DFT results

CuNi(TeO3)2 (P2_1/c, monoclinic) was studied in r2SCAN+U, where its max. AM spin splitting equals 0.22 eV, its average altermagnetic spin splitting equals 0.037 eV and its energy gain of the most stable altermagnetic configuration over the lowest non-altermagnetic one equals 0.0 meV per magnetic atom.

Within r2SCAN+U, nickel(III) fluoride (NiF3) (P321, trigonal) is found to have a maximum magnetic moment on an individual atom of 1.61 Bohr magnetons, a saturation magnetization of 0.26 T and an energy change from FM to the most stable non-FM ordering of 3 meV per magnetic atom.

Within GGA-PBE, Cu3TeS4 (P-43m, cubic) is found to have a density of 4.55 g/cc, an energy above the convex hull of competing phases of 52 meV atom⁻¹, an energy of cohesion of 3.25 eV/atom and a DOS at the Fermi level of 0.54 per eV per atom.

Gd3ZnGa2Al3 (P-62m) was studied in r2SCAN meta-GGA, where its calculated energy gap equals 0.00 eV.

Within r2SCAN meta-GGA, rhodium sesquioxide (Rh2O3) (Ia-3, cubic) is found to have a density of 7.73 g/cc, an energy above the convex hull of competing phases of 139 meV atom⁻¹ and an energy of cohesion of 4.64 eV/atom. When Rh2O3 (hexagonal, R-3c) is measured, the density is 8.2 g/cm³ (298 K).

CsAg2TaS4 (I-42m, tetragonal) was studied in DD-r2SCANH with spin-orbit coupling, where its bandgap difference (lowest direct − fundamental, DD-r2SCANH) equals 0.00 eV.

Within HSE06 hybrid DFT, CsNaCoI4 (I-4, tetragonal) is found to have an average volume per atom of 47.7 Å3/atom.

Within GGA-PBE, Cs2SrSn4 (R3m, rhombohedral) is found to have a density of 4.72 g/cc, an energy above the convex hull of competing phases of 62 meV atom⁻¹ and an energy of cohesion of 2.59 eV/atom.

ordered Rb0.5Na0.5Li2Sb (R-3m, rhombohedral) was studied in r2SCAN meta-GGA, where its net magnetization equals 0.00 μB/atom.

cubic dinitrogen tetroxide (nitrogen(IV) oxide) was studied in PBE+D3, where its density equals 1.76 g/cc. As measured, it has a density of 1.979 g/cm³ (solid, 78 K).

Within r2SCAN+U+rVV10, CsCoWCl6 (P-6m2, hexagonal) is found to have a net magnetization of 0.00 μB/atom.

Cr3OsO8 (Cmmm) was studied in r2SCAN meta-GGA, where its density equals 6.62 g/cc, its energy above the convex hull of competing phases equals -18 meV atom⁻¹, its energy of cohesion equals 5.39 eV/atom and its DOS at the Fermi level equals 0.15 per eV per atom.

Ta3RhB4 (Pmmm) (no spin) was studied in GGA-PBE, where its calculated energy gap equals 0.00 eV.

lead sulphate (PbSO4) (I-42m, tetragonal) was studied in r2SCAN meta-GGA, where its density equals 5.68 g/cc and its energy of cohesion equals 4.43 eV/atom. Experimentally, PbSO4 (Pnma) has a cohesive energy of 2390.4 kJ/mol (standard enthalpy of atomisation at 298 K). Experimentally, PbSO4 (anglesite, Pnma) has a density of 6.324 g/cm³ (298 K, X-ray cell volume).

Within PBEsol+DMFT at 600 K, paramagnetic, Tl2FeSe2 (C2/m, monoclinic) (double counting: following, kelvin: 600) is found to have a paramagnetic DMFT band gap of 0.0 eV, a largest PM-state long-lived site magnetic moment along one axis calculated with DMFT of 3.7 Bohr magnetons and a largest DMFT instantaneous local moment m_inst along the spin quantisation axis of 3.77 Bohr magnetons.

Within GGA-PBE, GaBN2 (Pna21) is found to have a density of 5.33 g/cc, an energy above the convex hull of competing phases of 215 meV atom⁻¹ and an energy of cohesion of 5.49 eV/atom.

NaLuHgF6 (P-3, trigonal) was studied in PBE0, where its net magnetization equals 0.00 μB/atom.

Fe2OBr4 (P1, triclinic) was studied in GGA-PBE, where its density equals 2.53 g/cc, its energy above the convex hull of competing phases equals 23 meV atom⁻¹ and its energy of cohesion equals 3.29 eV/atom.

Within r2SCAN+U, wulfenite (PbMoO4) (I41/a) is found to have a density of 6.79 g/cc and an energy above the convex hull of competing phases of -85 meV atom⁻¹. Experimentally, PbMoO4 (I41/a) has a density of 6.811 g/cm³ (scheelite).

Within r2SCAN meta-GGA, Ni2Ga (P6_3/mmc, hexagonal) is found to have a net magnetization of 0.00 μB/atom.

Within HSE06 hybrid DFT, AgCd2GaTe4 (I-42m, tetragonal) is found to have a calculated energy gap of 1.35 eV.

Na2TiIrO6 (P21/c) was studied in r2SCAN meta-GGA, where its ΔE_f equals -1.92 eV/atom.

V3Mo2GaC4 (P-6m2, hexagonal) was studied in r2SCAN meta-GGA, where its net magnetization equals 0.00 μB/atom.

AcCuSn (I4_1md, tetragonal) was studied in r2SCAN meta-GGA, where its shear modulus equals 27 GPa and its Young's modulus E equals 72 GPa.

Li2Zr2As3 (R-3m, rhombohedral) (NM calculation) was studied in r2SCAN meta-GGA, where its average volume per atom equals 19.0 Å3/atom.

Within HSEsol, BaPbHfO4 (Pnma, orthorhombic) is found to have an average volume per atom of 15.8 Å3/atom.

VNi2Be3 (P6/mmm, hexagonal) was studied in r2SCAN meta-GGA, where its calculated energy gap equals 0.00 eV.

Within GGA-PBE, NaReO4 (P-1) is found to have a net magnetization of 0.00 μB/atom.

ZrTa2V6 (P-3m1, trigonal) was studied in GGA-PBE, where its ΔE_f equals -0.06 eV/atom.

Within HSE06 hybrid DFT, SrBeP4O12 (C2, monoclinic) is found to have an average volume per atom of 14.8 Å3/atom.

Co(IO3)3 (P6_3, hexagonal) was studied in r2SCAN+rVV10, where its ΔE_f equals -0.52 eV/atom.

Tl5Mo6Te8 (Pm, monoclinic) was studied in r2SCAN meta-GGA, where its density equals 7.29 g/cc, its energy above the convex hull of competing phases equals 30 meV atom⁻¹, its energy of cohesion equals 3.60 eV/atom and its DOS at the Fermi level equals 0.21 per eV per atom.